Calculated properties

r²SCAN gives silicon contacted by amorphous Ti<sub>0.50</sub>Si<sub>0.50</sub> (sample 26) with B in place of Si at site 1 of plane 5 (4 neighboring Si atoms) an excess volume introduced by the dopant of -12.1 Å³, an energy left over after taking out the dopant atom of 0.0022 eV and a magnitude of the residual volume change after removing the dopant of 0.12 Å³.
the mean of r2SCAN and BEEF-vdW gives oxygen on Au(111) at -2% strain an O chemisorption energy at 1/4 ML of 0.10 eV, an adsorbate-induced work function change at 1/4 ML of 0.82 eV and a ΔE<sub>swap</sub> of the top two layers with O adsorbed of 0.00 eV/atom.
r²SCAN predicts that silicon contacted by amorphous Ti<sub>0.50</sub>Si<sub>0.50</sub> (sample 15) with Sn in place of Si at site 4 of plane 3 (4 neighboring Si atoms) has an excess volume introduced by the dopant of 7.19 Å³, an energy left over after taking out the dopant atom of 3e-05 eV and a magnitude of the residual volume change after removing the dopant of 0.088 Å³.
r2SCAN (VASP, relaxed, arrangements: 3, repeats: 2x1x1) predicts that the B jump along Si(0)-Si(+1)-O (entry 29, Si-Si distance 2.37 Å, Si-O-Si angle 141°) in model A of the Si(001)-SiO<sub>2</sub> interface strained by -1.2% has an energy of formation relative to the atom in the silicon crystal of 3.20 eV.